crystal, space group, functional, colour CIELAB (L*), colour CIELAB (a*), colour CIELAB (b*), colour CIELAB (C*)
Ce3YN4, Cmmm, r²SCAN, 64, -12, 12, 17
Rb3S6Y2Zr, C2/m, r²SCAN+rVV10, 47, 0.00, -6, 6
HfNi4B4, P42/nmc, r²SCAN, 80, -4, 14, 15
B6Nd2Re3, C2/c, r²SCAN, 75, 1, 2, 3
MgSb3, Pmm2, r²SCAN+rVV10, 84, -4, 7, 8
NdMn12, I-4m2, r²SCAN, 74, 2, 1, 2
AuSb3, R-3m, r²SCAN+rVV10, 95, 0.00, 0.00, 0.00
CuKSe3, C2/c, r²SCAN+rVV10, 61, 4, 2, 4
In2Pt2RhY3Zn, Amm2, r²SCAN, 72, 4, -7, 8
CdGdPd, P-62m, r²SCAN, 78, 1, 11, 11
LaIn2Sb2, Cmcm, r²SCAN+rVV10, 83, 0.00, -1, 1
LuPdSn, P-62m, r²SCAN, 77, 5, 9, 10
AuIrPtZn3Zr3, P-6, r²SCAN, 80, -3, 1, 3
Ba2AgSn, Fm-3m, r²SCAN, 75, -5, -8, 9
Ca3Rh4Sn4, I-43m, r²SCAN, 74, -4, 1, 4
Ag5Mg7Sr, Imm2, r²SCAN, 92, 0.00, 8, 8